With HSE, we obtain for CsAuBr2 [P4/nmm, #129] a theoretical band gap of 1.76 eV.

With GGA-PBEsol, we obtain for Fe$_{2}$TlTe$_{3}$ [Cmcm] (two-up, two-down spin sequence) a mean distance to the nearest neighbour of 2.628 Å.

With CHGNet 0.3.0 (machine-learned potential), we obtain for CaPt$_{2}$AlSn [P4/nmm] (ε_[110] = +1%, uniaxial) an energy relative to the unstrained cell of 0.092 meV/atom and a uniaxial stress, positive in tension of 0.112 GPa.

Calculations on Li$_{2}$BrI [P4/mmm] with HSE yield a mean electron effective mass of 0.34 electron masses.

With r²SCAN, we obtain for TiVGe [I4/mmm] a volume of 15.0 Å³ per atom.

Calculations on Kr [Fm-3m] (at 2 gigapascals) with MS1 (remark: doubtful) yield a hole mass (harmonic mean over directions) of 1.551 m_e.

Calculations on In$_{2}$AsSb [P4/nmm] (relaxed from P4/nmm) with GGA-PBEsol (remark: doubtful) yield a density of states within about 0.2 eV of the Fermi level of 0.359 states/eV per atom.

Calculations on ScInGa$_{2}$S$_{6}$ [Imm2] with HSE yield a mean electron effective mass of 0.20 electron masses.

With r²SCAN, we obtain for Sn$_{2}$BiAsSe$_{2}$S$_{3}$ [Cm] an onset of strong absorption (10 per μm) of 0.571 eV, a reflectance at 589 nm of 45.00 %, a refractive index at 589 nm of 3.610, a refractive index at 193 nm of 1.208 and an extinction coefficient at 193 nm of 1.700.

With HSE, we obtain for NaLi$_{3}$H$_{4}$Se$_{4}$ [P2] a theoretical band gap of 3.83 eV.

With HSE, we obtain for Na4KI5 [R-3m] a formation energy of -1.50 eV per atom.

Calculations on Bi3PTe6 [R3m] with DFT-LDA (remark: doubtful: it includes the strain energy of another functional's geometry) yield a formation energy of -0.10 eV per atom.

Calculations on Cd$_{2}$SiGeO$_{6}$ [R3] with MACE-MPA-0+D3(BJ) (machine-learned potential) yield a volume of 11.0 Å³ per atom.

Calculations on TaNb$_{2}$WC$_{4}$ [R3m] (ordering with R3m symmetry, 20% of pairs unlike) with r²SCAN yield a density of states within about 0.4 eV of the Fermi level of 0.355 states/eV per atom.

With DFT-LDA, we obtain for Li5SbO4 [C2/m] a density of states within about 0.2 eV of the Fermi level of 0.287 states/eV per atom.

With r2SCAN+D3(BJ), we obtain for C$_{11}$H$_{13}$ClN$_{2}$O [P-1] (ε_[100] = +1%, uniaxial) (remark: doubtful) a mean electron effective mass of 5.12 electron masses.